First-principles data

crystal & space group & system & functional & remark & formation enthalpy [eV] \\
\hline
VCoSi & P-62m & neutral Si vacancy (next to 3 Co and 6 V), 27-atom cell, from the pure elements & HSE & doubtful: it includes the strain energy of another functional's geometry & 4.36 \\
monoclinic PtHfSr$_2$O$_6$ & C2/m & neutral Vac$_\text{O}$ (5-fold site), 30-atom cell, μ$_i$ = μ$_i$(pure element) & GGA-PBEsol & - & 3.01 \\
hexagonal NiIr$_3$ & P-6m2 & neutral Ni$_\text{Ir}$ (next to 12 Ir), Ir-rich limit, 36-atom supercell & GGA-PBEsol & - & -0.34 \\
monoclinic GaIn$_5$P$_3$As$_3$ & Pm & neutral Ga$_\text{In}$ (site 5 of 5), 24-atom cell, μ$_i$ = μ$_i$(pure element) & GGA-PBEsol & - & -0.09 \\
rhombohedral NbTi$_2$Zr$_2$N$_5$ & R3m & neutral Zr$_\text{Nb}$, 40-atom cell, μ$_i$ = μ$_i$(pure element) & HSE & doubtful: it includes the strain energy of another functional's geometry & -1.72 \\
hexagonal Al$_9$Ni$_2$Sr & P6/mmm & neutral Vac$_\text{Ni}$, 24-atom cell, μ$_i$ = μ$_i$(pure element) & AM05 & doubtful: it includes the strain energy of another functional's geometry & 1.87 \\
rhombohedral AlCoMo$_3$Nb$_3$ & R3 & neutral Vac$_\text{Nb}$, 32-atom cell, μ$_i$ = μ$_i$(pure element) & SevenNet-0 (machine-learned potential) & - & 2.72 \\
rhombohedral YSiO & R-3m & neutral N$_\text{i}$, 24-atom cell, μ$_i$ = μ$_i$(pure element) & WC & doubtful: it includes the strain energy of another functional's geometry & 0.59 \\
tetragonal Sn$_5$AuSb$_4$ & I4/mmm & neutral Sn$_\text{Sb}$ (site 1 of 2), 30-atom cell, μ$_i$ = μ$_i$(pure element) & PET-MAD-S 1.6 (machine-learned potential) & - & 0.24 \\
Au2Zn2In & I4/mmm & neutral In vacancy, 25-atom cell, from the pure elements & r²SCAN & - & 0.70 \\
In6PAs5 & R3 & neutral Cu interstitial, 24-atom cell, from the pure elements & r²SCAN+D4 & - & 1.89 \\
Hf3Zr3TaN8 & R-3m & neutral Hf vacancy, 30-atom cell, from the pure elements & r²SCAN & doubtful & 3.83 \\
tetragonal Al$_8$Ag$_4$CaSi & P4mm & neutral Si$_\text{Ag}$ (site 4 of 4), 28-atom cell, μ$_i$ = μ$_i$(pure element) & SG4 & - & 0.12 \\
tetragonal SnPt$_5$Sb & P4/mmm & neutral Vac$_\text{Pt}$ (10-fold site), 28-atom cell, μ$_i$ = μ$_i$(pure element) & HSE & doubtful: it includes the strain energy of another functional's geometry & 1.02 \\
monoclinic SnTiSe$_2$Te$_2$ & P2/m & neutral Vac$_\text{Se}$, 24-atom cell, μ$_i$ = μ$_i$(pure element) & MACE-MPA-0 (machine-learned potential) & doubtful: it includes the strain energy of another functional's geometry & 1.09 \\
tetragonal Ni$_2$Pt$_2$Co$_3$Fe$_3$ & P4mm & neutral Co$_\text{Pt}$ (next to 8 Ni and 4 Pt), 40-atom cell, μ$_i$ = μ$_i$(pure element) & PET-OMat-S (machine-learned potential) & - & 0.40 \\
monoclinic Pt$_2$V$_2$SSe$_7$ & Pm & neutral Va$_\text{Se}$ (site 1 of 7), 24-atom cell, μ$_i$ = μ$_i$(pure element) & PET-OMat-S (machine-learned potential) & doubtful: it includes the strain energy of another functional's geometry & 0.98 \\
tetragonal Al$_5$ZnS$_8$ & I-4m2 & neutral Zn$_\text{S}$ (next to 3 Al and 1 Zn), 28-atom cell, μ$_i$ = μ$_i$(pure element) & BEEF-vdW & doubtful: it includes the strain energy of another functional's geometry & 4.18 \\
tetragonal MnCrNb$_2$ & P4/mmm & neutral Vac$_\text{Nb}$, 32-atom cell, μ$_i$ = μ$_i$(pure element) & r²SCAN & - & 5.11 \\
tetragonal Al$_3$Zr$_{12}$Sc & P4/mmm & neutral Vac$_\text{Al}$ (site 2 of 2), 32-atom cell, μ$_i$ = μ$_i$(pure element) & HSE & doubtful: it includes the strain energy of another functional's geometry & 3.98 \\
CdZnSe2 & R3m & neutral Cd-on-Zn antisite (site 1 of 2), 32-atom cell, from the pure elements & PET-MAD-S 1.6 (machine-learned potential) & - & 0.18 \\
orthorhombic ordered Sn$_{0.25}$Ge$_{0.625}$Si$_{0.125}$ & Pmm2 & neutral Vac$_\text{Ge}$ (site 3 of 5), 32-atom cell, μ$_i$ = μ$_i$(pure element) & GGA-PBEsol & doubtful & 1.96 \\
CsB3H8 & Cmcm & neutral H vacancy (site 1 of 3), 72-atom cell, from the pure elements & SevenNet-l3i5 (machine-learned potential) & - & 0.64 \\
trigonal Al$_3$Ir$_2$ & P-3m1 & neutral Kr$_\text{i}$, Al-rich limit, 45-atom supercell & OFR2 & doubtful: it includes the strain energy of another functional's geometry & 4.12 \\
Cr2GaSe4 & Fd-3m & neutral Ar interstitial, 28-atom cell, from the pure elements & GGA-PBEsol & - & 2.87 \\
monoclinic GaCsSe$_2$ & C2/c & neutral Vac$_\text{Ga}$, 32-atom cell, μ$_i$ = μ$_i$(pure element) & GGA-PBEsol & - & 3.48 \\
monoclinic SnI$_2$O$_6$F$_2$ & P2$_1$ & neutral Vac$_\text{F}$ (site 2 of 2), 44-atom cell, μ$_i$ = μ$_i$(pure element) & SevenNet-0+D3(BJ) (machine-learned potential) & - & 2.94 \\
orthorhombic PtTiSi & Pnma & neutral Li$_\text{i}$, 24-atom cell, μ$_i$ = μ$_i$(pure element) & MS-B86bl & doubtful: it includes the strain energy of another functional's geometry & 3.37 \\
monoclinic Nb$_2$PdSe$_6$ & C2/m & neutral Vac$_\text{Se}$ (site 2 of 3), 27-atom cell, μ$_i$ = μ$_i$(pure element) & SevenNet-l3i5 (machine-learned potential) & doubtful: it includes the strain energy of another functional's geometry & 1.45 \\
triclinic Ag$_2$Au$_{10}$Ca & P-1 & neutral Au$_\text{Ag}$, 26-atom cell, μ$_i$ = μ$_i$(pure element) & SOGGA11 & doubtful: it includes the strain energy of another functional's geometry & -0.14 \\
GaAl3P3Sb & P3m1 & neutral Ga vacancy, 32-atom cell, from the pure elements & r²SCAN & doubtful & 3.62 \\
orthorhombic ZnLa$_3$O$_6$ & Cmc2$_1$ & neutral Zn$_\text{La}$ (site 1 of 2), 40-atom cell, μ$_i$ = μ$_i$(pure element) & r²SCAN & - & 9.25 \\